DFT (r2SCAN) predicts that Na2NiO2 [Immm] (-0.5% biaxial strain in the (100) plane) has an effective mass of electrons of 1.33 m₀.
DFT-PBEsol predicts that Pb5SnS3Te3 [P3m1] (+2.4% uniaxial strain along [0001], other dimensions held) (remark: doubtful: the gap is so narrow that the bands may be inverted) has an effective mass of electrons of 0.15 m₀.
rev-vdW-DF2 predicts that MoS3 [Pnma] (-1.2% biaxial strain in the (001) plane) (remark: doubtful) has an effective mass of electrons of 0.99 m₀.
hybrid DFT (HSE06) predicts that Zr2N2O [No. 139] (remark: doubtful) has an effective mass of electrons of 0.35 m₀.
hybrid DFT (HSE06) predicts that Pb3Sn3SSe5 [No. 156] has an effective mass of electrons of 0.18 m₀.
r²SCAN+D3(BJ) predicts that C4H7BrINS2 [No. 9] (ε = -4.5% along [100], all other strain components zero) (remark: doubtful) has an effective mass of electrons of 6.22 m₀.
optB86b-vdW predicts that GeTeF6 [No. 148] has an effective mass of electrons of 0.34 m₀.
MS2 predicts that Kr [Fm-3m] has an effective mass of electrons of 0.55 m₀. In the lab, Kr (solid, Fm-3m) shows an electron mass of 0.5 m_e (from Wannier series of methyl iodide impurity, impurity absorption spectra).
DFT-PBEsol predicts that GeTiO3 [No. 99] (at 16 gigapascals) (remark: doubtful) has an effective mass of electrons of 0.87 m₀.
DFT (r2SCAN) predicts that Tl2Ga2Se3S [No. 42] has an effective mass of electrons of 0.34 m₀.
DFT-PBEsol gives RbTaP2O8 [No. 12] (under uniaxial strain of +0.5% in the [001] direction) (remark: doubtful) an effective mass of electrons of 1.19 m₀.
DFT (r2SCAN) gives V2Hf2O7 [No. 12] an effective mass of electrons of 1.50 m₀.
HSE06+D3(BJ) gives C8H5ClN4 [P-1] (at 3 GPa) (remark: doubtful: the cell isn't fully relaxed) an effective mass of electrons of 1.29 m₀.
r²SCAN+D3(BJ) predicts that chlorine [No. 61] (at 8 gigapascals) (remark: doubtful) has an effective mass of electrons of 0.87 m₀.
GLLB-SC predicts that Ba2ZnO3 [No. 71] (under uniaxial strain of -1% in the [100] direction) has an effective mass of electrons of 0.50 m₀.
r²SCAN+D3(BJ) predicts that C18H12N4 [No. 2] has an effective mass of electrons of 1.36 m₀.